{"formula": "InGa4N5", "sg": "Cm, No. 8", "case": "neutral N monovacancy (site 4 of 5), 30-atom cell, chemical potentials of the pure elements", "xc": "r2SCAN meta-GGA", "formation energy [eV]": 2.76}
{"formula": "CoNi2Zn", "sg": "R-3m, No. 166", "case": "(10-10)-oriented surface, 3.6 Å thick layer", "xc": "HSE06 hybrid DFT", "remark": "doubtful", "work function [eV]": 4.19}
{"formula": "AgZnGa", "case": "thin (11-20)-oriented layer, ca. 9 Å thick, outermost silver exchanged for gold", "xc": "HSE06 hybrid DFT", "work function [eV]": 4.49}
{"formula": "Cd4Hg3S6Se", "sg": "R3m, No. 160", "case": "neutral Cd monovacancy (site 2 of 4), 42 atoms per supercell", "xc": "DFT (PBEsol)", "remark": "doubtful: the moment doesn't fit the electron count, so bands are partly filled on this k-mesh", "theoretical gap between filled and empty levels [eV]": 0.000}
{"formula": "Sn3Ge2S2Se8", "sg": "P-3m1, No. 164", "case": "Bi-on-S substitution, 1 of 6 replaced", "xc": "rVV10", "substitution energy [eV]": 1.43}
{"formula": "In3Ga3AsSb5", "sg": "P3m1, No. 156", "case": "neutral In monovacancy (site 1 of 3), 36-atom cell, chemical potentials of the pure elements", "xc": "GAM", "remark": "doubtful", "formation energy [eV]": 1.84}
{"formula": "MgLa2Si2", "sg": "P4/mbm, No. 127", "case": "Ba-on-La substitution, 1 of 12 replaced", "xc": "DFT-LDA", "remark": "doubtful: it includes the strain energy of another functional's geometry", "substitution energy [eV]": 1.15}
{"formula": "KSrRhH6", "sg": "F-43m", "case": "Ru substituting for Rh, 1 in 8", "xc": "r2SCAN meta-GGA", "lattice constant a [Å]": 7.742, "mean distance from the doped site to its 6 nearest neighbours [Å]": 1.713, "change in volume per atom [%]": 0.394}
{"formula": "Ba2MgIrO6", "sg": "Fm-3m, No. 225", "case": "Li-on-Mg substitution, 1 of 4 replaced", "xc": "mBEEF", "remark": "not the ground state; doubtful: the cells may be in different spin or electronic states, so their differences needn't come from the stated change", "net spin moment of the cell [μB]": 8.041}
{"formula": "NiGe", "sg": "P6/mmm, No. 191", "case": "(10-10)-oriented surface, 14.3 Å thick layer", "xc": "WC", "density of states within about 0.2 eV of the Fermi level [states/eV per atom]": 0.653}
{"formula": "Sr3PbCu2O6", "sg": "C2, No. 5", "xc": "vdW-DF-cx", "remark": "doubtful: it includes the strain energy of another functional's geometry", "formation energy [eV/atom]": -2.11}
{"formula": "ScVP2O8", "sg": "C2/m, No. 12", "case": "neutral O monovacancy (site 2 of 3), 36 atoms per supercell", "xc": "r2SCAN meta-GGA", "mean outward shift of the defect site's first shell of neighbours [Å]": -0.194, "largest shift of a host atom [Å]": 0.203}
{"formula": "NdP", "sg": "Fm-3m", "case": "(001) surface, 11.5 Å film", "xc": "r2SCAN meta-GGA", "remark": "doubtful: the cell isn't fully relaxed", "surface energy [J/m2]": 0.74}
{"formula": "Cd5HgS2Se4", "sg": "P3", "case": "Sb substituting for S (next to 3 Cd and 1 Hg), 8.33% Sb", "xc": "PBEsol+D3", "theoretical widest gap near the Fermi level [eV]": 0.264, "theoretical gap between filled and empty levels [eV]": 0.000}
{"formula": "Ti2GaC MAX phase", "sg": "P63/mmc", "case": "F substituting for C, 1 in 8", "xc": "r2SCAN meta-GGA", "remark": "doubtful", "substitution energy [eV]": -1.16}
{"formula": "Ni2AgIn2", "case": "(0001) film, about 10 Å thick (on the ordered crystal's own axes), with Pd for the outermost In", "xc": "optPBE-vdW", "work function [eV]": 4.41}
{"formula": "Sc5Pd4Si6", "sg": "C2/m", "case": "neutral O interstitial, 30-atom cell, from the pure elements", "xc": "HSE06 hybrid DFT", "remark": "doubtful: it includes the strain energy of another functional's geometry", "formation energy [eV]": -2.84}
{"formula": "MgCd2HgSeTe3", "sg": "P1", "xc": "DFT (PBEsol)", "remark": "doubtful: it relaxed to a cell whose proportions differ from the given one's by over 8%", "volume [Å³/atom]": 32.6}
{"formula": "MgIn2Se4", "sg": "I-42m, No. 121", "case": "(101)-oriented surface, 10.3 Å thick layer", "xc": "HSE06 hybrid DFT", "theoretical smallest direct gap [eV]": 2.069}
{"formula": "La3Pt3InGaSn", "sg": "Pm", "xc": "r2SCAN+SOC", "formation energy [eV/atom]": -1.11}
{"formula": "Hg2Zn7CdS4Se6", "sg": "Cm, No. 8", "xc": "PET-OMAD-S (machine-learned potential)", "bulk modulus [GPa]": 62}
{"formula": "Ta4FePt", "sg": "P4/mcc, No. 124", "case": "(101)-oriented surface, 5.9 Å thick layer", "xc": "DFT (PBEsol)", "density of states within about 0.2 eV of the Fermi level [states/eV per atom]": 1.142}
{"formula": "Sc6MnAs2", "sg": "P-62m, No. 189", "case": "(10-10)-oriented surface, 12.5 Å thick layer", "xc": "PBEsol+DMFT", "largest lasting moment of a d shell in the paramagnet [μB]": 0.285, "largest instantaneous moment of a d shell [μB]": 2.103, "mass enhancement of the quasiparticles": 1.049}
{"formula": "WMoS4", "sg": "Cm", "case": "Sc substituting for Mo (site 1 of 2), 1 in 6", "xc": "rVV10", "remark": "doubtful", "net spin moment of the cell [μB]": 0.255, "largest spin moment on one atom [μB]": 0.074}
{"formula": "Hf2Ni2Zn3", "sg": "C2/m, No. 12", "case": "(100)-oriented surface, 8.2 Å thick layer", "xc": "HSE06 hybrid DFT", "density of states within about 0.2 eV of the Fermi level [states/eV per atom]": 0.480}
{"formula": "CoCuInBi", "sg": "Pmc21, No. 26", "case": "(010)-oriented surface, 5.5 Å thick layer", "xc": "DFT (PBEsol)", "theoretical band gap [eV]": 0.00}
{"formula": "NbAu2", "sg": "I4/mmm, No. 139", "case": "(001)-oriented surface, 18.1 Å thick layer", "xc": "DFT (PBEsol)", "density of states within about 0.2 eV of the Fermi level [states/eV per atom]": 0.705}
{"formula": "Cu2CdGeSeTe3", "sg": "Cm, No. 8", "xc": "PET-OMat-S (machine-learned potential)", "shear modulus (Hill average) [GPa]": 19.04, "Young's modulus (Hill average) [GPa]": 50.44, "Poisson's ratio (Hill average)": 0.325, "longitudinal speed of sound in a polycrystal [km/s]": 3.578, "transverse speed of sound in a polycrystal [km/s]": 1.822, "elastic Debye temperature [K]": 200.1}
{"formula": "Cr7Co", "sg": "P4/mmm, No. 123", "case": "intermediate defect pair", "xc": "MEAM (force field)", "interaction energy of the pair (negative for attraction) [eV]": 0.073}
{"formula": "ThRh2B2C", "sg": "I4/mmm, No. 139", "xc": "r2SCAN+SOC", "remark": "doubtful: it includes the strain energy of another functional's geometry", "formation energy [eV/atom]": -0.76}
{"formula": "Ca2PbI6", "sg": "P-31m, No. 162", "case": "neutral I self-interstitial, 27-atom cell, chemical potentials of the pure elements", "xc": "r2SCAN+D3(BJ)", "remark": "doubtful", "formation energy [eV]": 1.50}
{"formula": "In2SSe2", "sg": "C2/m", "case": "sheet, 2 layers", "xc": "HSE06+D3(BJ)", "theoretical band gap [eV]": 2.24}